{"compound": "α-quartz SiO₂", "space_group": "No. 154", "system": "(Al_Si–Ge_Si) defect complex, charge 0, spin 1/2, about C1 symmetry, nucleus: O with 1 Si at 1.60 Å and 1 Al at 1.71 Å, 2.63 Å from the atom with the most spin", "method": "r²SCAN on HSE06 geometries", "remark": "HSE06, which gave the structure, may spread the hole too far; the sign means little, as η is near 1", "quadrupole coupling eQVzz/h of ¹⁷O [MHz]": 3.38}
{"compound": "monoclinic HfO₂", "space_group": "No. 14", "system": "(Al_Hf–N_O) defect complex, charge +3, spin 1/2, on the O site with 3 Hf at a mean 2.08 Å, about C1 symmetry, nucleus: O with 1 Al at 1.85 Å and 3 Hf at 2.19 to 2.26 Å, 2.61 Å from the atom with the most spin", "method": "r²SCAN on HSE06 geometries", "quadrupole coupling eQVzz/h of ¹⁷O [MHz]": 1.02, "net spin on the atom (in its Voronoi cell) [electrons]": 0.013}
{"compound": "α-Al₂O₃", "space_group": "No. 167", "system": "Cᵢ center, charge +1, spin 1/2, about C1 symmetry, nucleus: O with 4 Al at 1.86 to 1.91 Å, 2.36 Å from the atom with the most spin", "method": "r²SCAN on HSE06 geometries", "remark": "this charge is never the stable one; the sign means little, as η is near 1", "quadrupole coupling eQVzz/h of ¹⁷O [MHz]": 2.89}
{"compound": "HfSiO₄", "space_group": "No. 141", "system": "F_O center, charge 0, spin 1/2, about Cs symmetry, nucleus: O with 1 Si at 1.64 Å and 2 Hf at 2.10 to 2.29 Å, 2.85 Å from the atom with the most spin, mean of 2 alike", "method": "DD-PBE0 on HSE06 geometries", "remark": "this charge is never the stable one; the sign means little, as η is near 1", "quadrupole coupling eQVzz/h of ¹⁷O [MHz]": -2.76}
{"compound": "β-Ga₂O₃", "system": "(V_Ga–V_O) defect complex, charge 0, spin 1/2, on the Ga site with 4 O at a mean 1.84 Å and the O site with 3 Ga at a mean 1.91 Å, about Cs symmetry, nucleus: O with 2 Ga at 1.96 to 1.98 Å, with the most spin", "method": "r²SCAN on HSE06 geometries", "quadrupole coupling eQVzz/h of ¹⁷O [MHz]": -13.7, "net spin on the atom (in its Voronoi cell) [electrons]": 0.886}
{"compound": "monoclinic ZrO₂", "system": "Hᵢ center, charge 0, spin 1/2, about C1 symmetry, nucleus: O with 4 Zr at 2.15 to 2.29 Å, 2.15 Å from the atom with the most spin", "method": "DD-PBE0 on HSE06 geometries", "remark": "this charge is never the stable one; the sign means little, as η is near 1", "quadrupole coupling eQVzz/h of ¹⁷O [MHz]": 0.34}
{"compound": "ZnO", "system": "Pt_Zn center, charge +1, spin 1/2, about Cs symmetry, nucleus: O with 3 Zn at 1.93 to 2.03 Å and 1 Pt at 2.03 Å, 2.03 Å from the atom with the most spin, mean of 2 alike", "method": "r²SCAN on HSE06 geometries", "quadrupole coupling eQVzz/h of ¹⁷O [MHz]": -3.85, "net spin on the atom (in its Voronoi cell) [electrons]": 0.047}
{"compound": "ordered Hf₀.₅Zr₀.₅O₂", "space_group": "No. 7", "system": "F_O center, polar orthorhombic phase, Hf and Zr in alternate (001) planes, charge 0, spin 1/2, on the O site with 1 Hf and 2 Zr at a mean 2.11 Å, about C1 symmetry, nucleus: O with 2 Zr at 2.01 to 2.21 Å and 1 Hf at 2.09 Å, 2.21 Å from the atom with the most spin", "method": "r²SCAN on HSE06 geometries", "quadrupole coupling eQVzz/h of ¹⁷O [MHz]": 1.44, "net spin on the atom (in its Voronoi cell) [electrons]": 0.052}
{"compound": "InGaZnO₄", "space_group": "No. 10", "system": "Oᵢ center, Ga and Zn ordered in rows, charge +1, spin 1/2, about Cs symmetry, nucleus: O with 1 O at 1.31 Å, 1 Ga at 2.04 Å and 1 In at 2.31 Å, part of the defect and with the most spin", "method": "DD-PBE0 on HSE06 geometries", "remark": "the state is in doubt; the sign means little, as η is near 1", "quadrupole coupling eQVzz/h of ¹⁷O [MHz]": -12.9}